Compound	Symmetry	Case	Functional	Result
Ag$_4$Si	Cc	$\mathrm{Al_{Si}}$, 1 in every 6 substituted	DFT (PBEsol)	substitution energy 0.0 eV
LaPtGe$_2$ (001) surface	Cmcm	thickness t = 8.8 Å	HSE06 hybrid DFT	computed band gap 0.0 eV